HSE06+D3(BJ) predicts that ZrSeTe (No. 1) (remark: doubtful) has a computed band gap of 0.21 eV.
SCAN+rVV10 predicts that Cu<sub>2</sub>ZnTiSe<sub>4</sub> (No. 121) has a CBM effective mass of 1.16 m0.
DFT-HSE06 predicts that Na<sub>2</sub>BaBe<sub>2</sub>F<sub>8</sub> (No. 166) (in the unit cell of Na<sub>2</sub>SrBe<sub>2</sub>F<sub>8</sub>) has a mean nearest-neighbor separation of 1.753 Å and a mean Ba-site bond distance (CN = 6) of 2.557 Å.
DFT-r2SCAN gives CuNiS2 (P63/mmc) a DOS within ~0.2 eV of E<sub>F</sub> of 0.622 states/eV per atom.
SevenNet-0 (machine-learned potential) predicts that Mg2Hf2Sc (I4/mmm) has an average volume per atom of 22.7 Å3/atom.
DD-RSH-CAM predicts that K<sub>3</sub>Cd<sub>2</sub>F<sub>7</sub> (No. 139) (in the unit cell of K<sub>3</sub>Zn<sub>2</sub>F<sub>7</sub>) has a computed band gap of 9.19 eV.
HSE03 gives FeSbO<sub>4</sub> (No. 109) (-2.4% biaxial strain parallel to (001)) a net magnetization of 0.00 μB/atom.
DFT-HSE06 gives BaSrW<sub>2</sub>O<sub>8</sub> (No. 82) a length of lattice vector a of 5.565 Å, a lattice constant c of 12.36 Å, a density of 6.253 g cm⁻³ and a mean nearest-neighbor separation of 1.933 Å.
DFT-r2SCAN predicts that Ir<sub>7</sub>Pd<sub>2</sub> (No. 189) (in the unit cell of Ni<sub>7</sub>Pd<sub>2</sub>) has a C<sub>33</sub> of 1319 GPa, a C<sub>44</sub> of 153.8 GPa, a polycrystalline Poisson's ratio ν (Hill average) of 0.375, a longitudinal wave velocity of the polycrystalline aggregate of 6.714 km/s, a polycrystalline shear wave velocity of 3.007 km/s and a Debye temperature Θ<sub>D</sub> from the average sound velocity of 443.0 K.
DFT-PBEsol gives AlBiSe (No. 62) an average volume per atom of 27.2 Å3/atom.
DFT-PBEsol predicts that Au<sub>6</sub>Al (No. 148) has a DOS within ~0.2 eV of E<sub>F</sub> of 0.324 states/eV per atom.
In experiments on ZrO2 (phase not stated), the band gap is 5.8 eV (indirect). GW (G0W0 from HSE06) predicts that antipolar orthorhombic ZrO<sub>2</sub> has a computed band gap of 5.75 eV.